First-principles data

- clean (110) surface of molybdenum, reaction Ta(NMe2)5 → Ta(NMe2)4* + NMe2* (Ta(NMe2)5 = pentakis(dimethylamido)tantalum), 1.12 nm² cell: r2SCAN+rVV10 (remark: the saddle covers only part of the step) Ta-N distance at the transition state (a bond that the reaction breaks) 2.13 Å, lower bound on the transition state's imaginary frequency 66 cm-1